Calculations on Sc4Sb2PSe in P4/mmm with PBEsol yield an atomic volume of 21.8 Å³/atom.
Calculations on Zr2S3Se in Fmm2 (external pressure of 16 GPa) with HSE06+D3(BJ) yield a calculated energy gap of 0.00 eV.
Calculations on AgSe2Br6 in P-1 (external pressure of 1 GPa) with rMS-RPBEl yield a density of states within about 0.2 eV of the Fermi energy of 0.377 states/eV per atom.
Calculations on Mg2RuH6 in Fm-3m (external pressure of 3 GPa) with WC yield a calculated energy gap of 3.04 eV.
With r2SCAN, we obtain for Pd4Cd3Ag2 in Immm a calculated energy gap of 0.00 eV.
With vdW-DF-cx, we obtain for Ir7Sn in Fm-3m a density of states within about 0.2 eV of the Fermi energy of 0.798 states/eV per atom.
With r2SCAN, we obtain for Ta3NbSi2 in Cmcm an E_f of -0.61 eV/atom.
Calculations on RbAuF6 in R-3 with r2SCAN yield an atomic volume of 15.6 Å³/atom.
Calculations on Pd5S in C2/m with PBEsol yield a bulk modulus K of 180 GPa.
Calculations on AlBiO3 in P-3m1 with rSCAN yield a direction-averaged hole mass m_h (harmonic mean) of 1.372 mₑ.
Calculations on Rh7Al in Fm-3m with AM05 yield a density of states within about 0.2 eV of the Fermi energy of 0.951 states/eV per atom.
Calculations on LiGaS2 in I-42d with r2SCAN yield a direction-averaged hole mass m_h (harmonic mean) of 0.628 mₑ, a shear modulus (VRH average) of 23.56 GPa, a Hill-averaged Young's modulus of 60.82 GPa, an elastic constant C11 of 69.07 GPa and an elastic constant C12 of 30.19 GPa.
With PBEsol, we obtain for Sr2Ag2NiO2Se2 in I4/mmm an atomic volume of 17.4 Å³/atom.
With r2SCAN+D3(BJ), we obtain for AgCuBi2O2S2 in P-4m2 an effective mass of electrons of 0.28 mₑ.
With GFN1-xTB (tight binding), we obtain for TaPd8 in I4/mmm a shear modulus (VRH average) of 45.84 GPa, a Hill-averaged Young's modulus of 125.9 GPa, an elastic constant C11 of 240.6 GPa, an elastic constant C12 of 116.1 GPa, an elastic constant C13 of 144.1 GPa and an elastic constant C33 of 199.8 GPa.
With PBEsol, we obtain for Ce3Pt4Ge2Si2 in Immm (external pressure of 1.5 GPa) a density of states within about 0.4 eV of the Fermi energy of 2.467 states/eV per atom, a near-E_F spin polarization of 11.71 % and a maximum local spin moment of 0.316 μB.
With LDA, we obtain for ScSiSe3 in Cmc2_1 a density of states within about 0.2 eV of the Fermi energy of 0.216 states/eV per atom.
With PBEsol, we obtain for AuNiSn in P-62m (+0.8% biaxial strain in the (11-20) plane) an atomic volume of 16.5 Å³/atom.
Calculations on CoPd2IrGe8 in C2 (external pressure of 6 GPa) with PBEsol yield a density of states within about 0.4 eV of the Fermi energy of 0.292 states/eV per atom.
Calculations on G-phase MnAl12 (uniaxial [111] strain of -0.75%) with r2SCAN yield a calculated energy gap of 0.00 eV.
Calculations on CsCl-type USb with r2SCAN yield a density of states within about 0.2 eV of the Fermi energy of 0.493 states/eV per atom, a Fermi velocity averaged over the Fermi surface of 2.068 10⁵ m/s, a near-E_F spin polarization of 67.67 %, a shear modulus (VRH average) of 30.55 GPa, a Hill-averaged Young's modulus of 81.67 GPa and a maximum local spin moment of 2.800 μB. As measured, USb (NaCl type, Fm-3m) has an ordered moment of 2.82 μB (for U, extrapolated to 0 K, neutron diffraction).
With MACE-MPA-0 (machine-learned potential), we obtain for NiGaO3 in P6_3/mmc (remark: without LO-TO splitting) an ω_max(Γ) of 609 1/cm.
Calculations on B4N2AsSb in P-4m2 with HSE06 yield a calculated energy gap of 0.00 eV.
With r2SCAN, we obtain for TlCuO2 in P6_3/mmc (+3% biaxial strain in (0001), no Poisson relaxation) an elastic strain energy of 14.82 meV per atom and an average of the two in-plane principal stresses (tension taken as positive) of 5.178 GPa.